Computed values

AlNiPt$_{2}$ (space group I4/mmm) / r²SCAN / density: 14.49 g/cm³ / energy above competing phases: 23 meV/atom / cohesive energy: 5.57 eV/atom / states at Fermi level: 1.11 per eV per atom
HgTiO3 (space group R-3) / r²SCAN / density: 7.96 g/cm³ / energy above competing phases: 55 meV/atom / cohesive energy: 4.84 eV/atom
HgCu$_{2}$SiSe$_{4}$ (space group I-42m) / r²SCAN / density: 6.19 g/cm³ / energy above competing phases: -4 meV/atom / cohesive energy: 3.23 eV/atom; vs measured: HgCu2SiSe4 (wurtz-stannite, Pmn21): density = 6.248 g/cm³ (300 K, X-ray)
MoTa$_{14}$HfAg$_{16}$O$_{48}$ (space group R3) / r2SCANh / density: 9.11 g/cm³ / energy above competing phases: 13 meV/atom
Ba2HfTe4 (space group Pbam) / r2SCAN+rVV10 / density: 6.09 g/cm³ / energy above competing phases: 74 meV/atom / cohesive energy: 4.58 eV/atom
Sn$_{7}$CsSe$_{14}$ (space group R-3) / r2SCAN+rVV10 / density: 4.32 g/cm³ / energy above competing phases: 34 meV/atom / cohesive energy: 3.36 eV/atom / states at Fermi level: 0.23 per eV per atom
W$_{8}$Cr$_{7}$CuSr$_{16}$O$_{48}$ (space group P-1) / r2SCAN+U / density: 6.92 g/cm³ / energy above competing phases: 30 meV/atom
KRbSbOF$_{5}$ (space group Cm) / r2SCAN+rVV10 / density: 4.20 g/cm³ / cohesive energy: 4.00 eV/atom
Pt$_{2}$CsSi$_{2}$ (space group I4/mmm) / r²SCAN / density: 7.70 g/cm³ / energy above competing phases: 85 meV/atom / cohesive energy: 4.81 eV/atom / states at Fermi level: 0.52 per eV per atom
MoMgN$_{2}$ (space group P6$_{3}$/mmc) / r2SCAN+rVV10 / density: 6.43 g/cm³ / energy above competing phases: -243 meV/atom / cohesive energy: 5.48 eV/atom
TaTi$_{3}$N$_{4}$ (space group I4/mmm) / r²SCAN / density: 8.07 g/cm³ / energy above competing phases: 61 meV/atom / cohesive energy: 6.88 eV/atom / states at Fermi level: 0.43 per eV per atom
FeCu$_{7}$Bi$_{24}$O$_{48}$ (space group C2) / r2SCAN+U / density: 8.50 g/cm³
RbLi2Sc3O6 (space group P-3m1) / r2SCAN+rVV10 / density: 3.99 g/cm³ / energy above competing phases: 43 meV/atom / cohesive energy: 5.97 eV/atom
USbO$_{5}$ (space group C2/c) / r2SCAN+U / density: 7.48 g/cm³ / energy above competing phases: -65 meV/atom
magnesium selenide (space group I4/m), non-spin-polarized / r2SCAN+rVV10 / density: 4.06 g/cm³ / cohesive energy: 3.69 eV/atom; vs measured: MgSe (phase not stated): cohesive energy = 662 kJ/mol (heats of formation); MgSe (rock salt, Fm-3m): density = 4.2 g/cm³
PbNb$_{2}$Ta$_{9}$ (space group P4/nmm), non-spin-polarized / r²SCAN / density: 14.65 g/cm³ / cohesive energy: 7.24 eV/atom / states at Fermi level: 1.142 per eV per atom
VTaO$_{5}$ (space group Pnma) / r²SCAN / density: 4.50 g/cm³ / energy above competing phases: -39 meV/atom / cohesive energy: 6.67 eV/atom
Mn3Pd6Pb (space group C2/m) / r²SCAN / density: 10.69 g/cm³ / energy above competing phases: 25 meV/atom / cohesive energy: 4.14 eV/atom / states at Fermi level: 0.20 per eV per atom
In$_{2}$Rh$_{2}$Cs (space group P4/nmm) / r2SCAN+rVV10 / density: 7.56 g/cm³ / energy above competing phases: 234 meV/atom / cohesive energy: 3.74 eV/atom / states at Fermi level: 0.42 per eV per atom
SnZr$_{3}$HfB$_{2}$N$_{2}$ (space group P6$_{3}$mc) / GGA-PBEsol / density: 8.61 g/cm³ / energy above competing phases: 29 meV/atom / states at Fermi level: 0.22 per eV per atom
CaRb$_{2}$F$_{4}$ (space group I4/mmm) / r²SCAN / density: 3.48 g/cm³ / energy above competing phases: 6 meV/atom / cohesive energy: 4.49 eV/atom
Sn$_{3}$Al$_{2}$Ga$_{8}$Mg$_{3}$P$_{16}$ (space group P-42c) / r²SCAN / density: 3.63 g/cm³ / energy above competing phases: 22 meV/atom / cohesive energy: 3.58 eV/atom
Mo$_{13}$N$_{18}$ (space group P-62m) / r²SCAN / density: 7.93 g/cm³ / cohesive energy: 5.67 eV/atom / states at Fermi level: 0.07 per eV per atom
Pt$_{3}$BaP$_{2}$ (space group C2/m) / r²SCAN / density: 10.71 g/cm³ / energy above competing phases: -24 meV/atom / cohesive energy: 5.25 eV/atom